Computed values

crystal & case & method & mean length of its F-In bonds to the surface (before the kick) [Å] & Bader charge of the kicked F (before the kick) [e] & mean Bader charge of the In bonded to it (before the kick) [e] \\
\hline
fluorinated bixbyite In2O3(111) with 3.4 bridging F per nm² & recoil ejection of F from the surface, kick 25° from the outward normal at a random open azimuth to the F atom, which has 2 F-In bonds to the surface and is outermost, 1.78 nm² cell at 0 K & r²SCAN & 2.25 & -0.78 & 1.98 \\